Computed values

Compound & Space group & Method & Remark & Energy of mixing from Nb3In and Nb3Bi in the Pm-3n structure [meV/atom] \\
\hline
Nb6InBi & Pm-3 & rev-vdW-DF2 & doubtful: it includes the strain energy of another functional's geometry & 7.973 \\